DFT results

PBEsol run on YAgW2O8 [C2/m], neutral O vacancy (site 4 of 5), 24-atom cell, from the pure elements finished: ΔEf = 5.50 eV
HSE06 run on TiMnO4 [Cccm], neutral Ti-site vacancy, simulation box of 36 atoms (remark: doubtful) finished: total magnetization of the cell = 14 μ_B, largest single-site spin moment (m_max) = 2.738 μ_B
LDA run on Ga2GeO5 [Pnnm], Ta substituting for Ge, 1 in 4 (remark: doubtful: it includes the strain energy of another functional's geometry) finished: substitutional energy = -1.89 eV
rev-vdW-DF2 run on Ba2Nb5O9 [P4/mmm], Na at the Nb position (5-fold site), substituted fraction x = 1/10 (remark: doubtful: it includes the strain energy of another functional's geometry) finished: substitutional energy = 1.10 eV
r2SCAN run on MnCu2Ga [P4/mmm] finished: length of lattice vector a = 3.689 angstrom, c-axis lattice parameter = 3.767 angstrom
HSE12s run on ScZr2Zn3 [P4/mmm] finished: DOS within ~0.4 eV of EF = 0.548 states/eV per atom
PBEsol run on Ag9In2Ga [P4/mmm], neutral He in an interstitial position, simulation box of 24 atoms finished: DOS within ~0.4 eV of EF = 0.289 states/eV per atom
r2SCAN+rVV10 run on Cs2Na3LiAs2 [Pm], Pb at the Na position (next to 3 As, 1 Li and 2 Na), substituted fraction x = 1/12 (remark: doubtful: the moment doesn't fit the electron count, so bands are partly filled on this k-mesh) finished: total magnetization of the cell = 0.750 μ_B, largest single-site spin moment (m_max) = 0.140 μ_B
r2SCAN+rVV10 run on In2SnO5 [Cmcm], (001) surface, 10.5 Å film finished: CBM depth below vacuum = 5.37 eV
MACE-MPA-0+D3(BJ) (machine-learned potential) run on KSe [P-62m], Ca substituting for K (site 1 of 2), 1 in 18 finished: substitutional energy = -1.67 eV
rev-vdW-DF2 run on Ta4Te3S5 [Pm] finished: density ρ = 7.894 g/cm^3, mean nearest-neighbour (NN) spacing = 2.541 angstrom, length of lattice vector a = 5.947 angstrom, lattice parameter b = 3.439 angstrom, c-axis lattice parameter = 13.32 angstrom, β (conventional cell) = 102.0 °
BLYP run on Zn4O3S(100) surface [I-42m], d_slab = 9.6 Å finished: CBM depth below vacuum = 3.74 eV
HSE06 run on MgHfNiZn [F-43m], Cd at the Mg position, substituted fraction x = 1/8 finished: substitutional energy = 0.15 eV
PBEsol run on Mg3Ga2Al(010) surface [Ibam], d_slab = 7.1 Å finished: DOS within ~0.2 eV of EF = 0.428 states/eV per atom
HSE06 run on BaYZn2Ge2, (11-20) film, about 8 Å thick (on the ordered crystal's own axes), with Li for the outermost Zn finished: DOS within ~0.2 eV of EF = 0.199 states/eV per atom
r2SCAN+SOC run on Nb3TaC3 [Cmcm] finished: DOS within ~0.4 eV of EF = 0.432 states/eV per atom